{"formula": "monoclinic AlNbO4", "sg": "C2/m", "case": "Cd substituting for Al (Cd_Al), on 1 of 6 sublattice sites", "xc": "PBEsol", "calculated largest E_g near the Fermi energy [eV]": 2.967, "calculated energy separation between the highest filled and lowest empty states [eV]": 0.266}
{"formula": "Pt4S3Te5", "sg": "P3m1", "xc": "r2SCAN+D3(BJ)", "lattice parameter along the a axis [Å]": 3.879}